Simulation summary

C on Si's site near the interface of HfO2/SiO2 on Si0.75Ge0.25(001) strained to Si, 3.1 Å into the Si0.75Ge0.25 from interface 1, the upper (001) face of Si0.75Ge0.25 against SiO2 by TASK (remark: one site in one model; shallow levels aren't counted) -> defect charge q stable over the whole Si0.75Ge0.25 bandgap 0.00 e